DFT-LDA run on YRhC in P42/mmc, on the lattice of YCoC finished: computed band gap = 0.00 eV
HSE run on Hg2MgSSe2 in P-3m1, no. 164, same cell size and shape as Cd2MgSSe2 finished: computed band gap = 0.00 eV
r2SCAN0 run on KAg3ZrSe2S2 in Cmm2, no. 35, (001) biaxial strain, ε∥ = +3%, ε⊥ = 0 finished: computed band gap = 2.99 eV
r²SCAN run on LiICl2 in P63/mmc, no. 194 finished: mean electron mass = 0.56 electron masses
HSE06+D3 run on VNO2Cl6 in Cmmm, no. 65 finished: density = 2.278 g/cm³, mean distance to the nearest neighbour = 1.904 Å, lattice constant a = 7.747 Å, lattice constant b = 8.830 Å, lattice constant c = 6.598 Å, mean distance from the Cl site to its first shell of neighbours = 2.241 Å
GGA-PBEsol run on Co-Pd-Ru compound Co4Pd3Ru in Immm, no. 71 finished: net moment = 1.10 μB per atom
PBEsol+DMFT run on nickel molybdenum oxide Ni2Mo3O8 in P63mc, no. 186, uniaxially strained by +1% along [0001] (remark: doubtful: a label or description may not fit the structure that was computed) finished: largest lasting moment of a d shell in the paramagnet = 1.873 μB, largest instantaneous moment of a d shell = 1.922 μB
r²SCAN run on Pt-Ru compound PtRu8 in I4/mmm, no. 139 finished: volume = 13.8 Å³ per atom
GGA-PBEsol run on silver cadmium aluminum selenide AgCd2AlSe4 in Cm, no. 8, uniaxially strained by -1.5% along [100] finished: computed band gap = 0.24 eV
HSE run on Ag-In-Sn compound Ag12In3Sn in P4/mmm, no. 123 finished: computed band gap = 0.00 eV
optB88-vdW run on Cu7Ni in Fm-3m (remark: doubtful: it includes the strain energy of another functional's geometry) finished: energy of formation = 0.01 eV per atom
MACE-MPA-0 (machine-learned potential) run on Nb2V2CN3 in Cmmm, no. 65 finished: energy of formation = -0.86 eV per atom